Simulation summary

compound	symmetry	functional	result
YIrAl5	P4/mmm	PBEsol+SOC	electron-phonon coupling strength 0.25; partial λ of the lowest three phonon branches relative to λ_tot 26 %; Tc 0.00 K; anisotropic superconducting transition temperature 0.00 K; γ (with electron-phonon mass enhancement) 5.2 mJ/(K² mol of formula units); D(EF) including both spins 0.25 per eV per atom
HfTiB4	#191	r2SCAN meta-GGA	electron-phonon coupling strength 0.12; partial λ of the lowest three phonon branches relative to λ_tot 23 %; Tc 0.00 K; anisotropic superconducting transition temperature 0.00 K; γ (with electron-phonon mass enhancement) 1.7 mJ/(K² mol of formula units); D(EF) including both spins 0.11 per eV per atom
half-Heusler LiInSn	-	PBEsol+SOC	electron-phonon coupling strength 0.07; partial λ of the lowest three phonon branches relative to λ_tot 53 %; Tc 0.00 K; anisotropic superconducting transition temperature 0.00 K; γ (with electron-phonon mass enhancement) 0.49 mJ/(K² mol of formula units); D(EF) including both spins 0.07 per eV per atom
YPt4Au	#216	r2SCAN meta-GGA	electron-phonon coupling strength 0.56; partial λ of the lowest three phonon branches relative to λ_tot 52 %; Tc 0.80 K; anisotropic superconducting transition temperature 0.84 K; superconducting transition temperature from the McMillan formula 0.94 K; Allen–Dynes Tc 0.96 K
Nb7B4C4	Immm	r2SCAN meta-GGA	electron-phonon coupling strength 0.40; partial λ of the lowest three phonon branches relative to λ_tot 28 %; Tc 0.52 K; anisotropic superconducting transition temperature 3.5 K; superconducting transition temperature from the McMillan formula 0.61 K; Allen–Dynes Tc 0.62 K
V4GaC3	P63/mmc	r2SCAN meta-GGA	electron-phonon coupling strength 0.22; partial λ of the lowest three phonon branches relative to λ_tot 7 %; Tc 0.00 K; anisotropic superconducting transition temperature 0.00 K; γ (with electron-phonon mass enhancement) 8.8 mJ/(K² mol of formula units); D(EF) including both spins 0.38 per eV per atom
Sc4Bi3Te	#65	PBEsol+SOC	electron-phonon coupling strength 0.22; partial λ of the lowest three phonon branches relative to λ_tot 16 %; Tc 0.00 K; anisotropic superconducting transition temperature 0.00 K; γ (with electron-phonon mass enhancement) 8.5 mJ/(K² mol of formula units); D(EF) including both spins 0.37 per eV per atom
rock-salt ScBi	Fm-3m	r2SCAN meta-GGA	electron-phonon coupling strength 0.10; partial λ of the lowest three phonon branches relative to λ_tot 35 %; Tc 0.00 K; anisotropic superconducting transition temperature 0.00 K; γ (with electron-phonon mass enhancement) 0.78 mJ/(K² mol of formula units); D(EF) including both spins 0.15 per eV per atom